DFT results

Task: estimate the mBJ result for Li2TaNbO6 (space group #148) ((0001)-plane biaxial strain: -1.5%).
Answer: calculated smallest direct gap 4.033 eV

Q: What does HSE06+D3(BJ) give for Ba2SnTiO6 (space group Amm2) (+1% uniaxial strain along [001])?
A: The calculated smallest direct gap is 4.309 eV.

When unstrained PbTe (rocksalt, Fm-3m) is measured, the smallest direct gap is 0.32 eV (300 K).
Q: What does PBE0 give for altaite (lead monotelluride) ((001)-plane biaxial strain: +1%)?
A: The calculated smallest direct gap is 1.752 eV.

Task: estimate the HSE06 result for Sn2ScTaO6 (space group #225) (under 5 GPa).
Answer: calculated smallest direct gap 2.743 eV

Q: What does HSE06@PBE give for PbZn3Se2Te2 (space group #8) (+2.4% biaxial strain in (010), no Poisson relaxation)?
A: The calculated smallest direct gap is 1.885 eV.

Q: What does optB88-vdW give for WMo3S8 (space group #187) ([11-20] axis strained uniaxially by +1.5%)?
A: The calculated smallest direct gap is 1.526 eV.

Task: estimate the PBE+U result for KYSn2O6 (space group I-42m).
Answer: calculated smallest direct gap 1.845 eV

Task: estimate the PBEsol result for Li2NaSb (space group #225) (using the Li2NaBi cell parameters).
Answer: calculated smallest direct gap 1.316 eV

Q: What does PBEsol0 give for Au5Cl4Br (space group #139)?
A: The calculated smallest direct gap is 2.835 eV.

Task: estimate the HSE06 result for Ge2SnTiO6 (space group #123).
Answer: calculated smallest direct gap 3.140 eV

Experiment gives CdS (F-43m) a band gap of 2.4 eV (sphalerite).
Q: What does HSE06 give for cubic cadmium monosulfide (space group #216)?
A: The calculated smallest direct gap is 1.963 eV.

Task: estimate the HSE06@PBE result for Al2B2N3P (space group #25).
Answer: calculated smallest direct gap 2.403 eV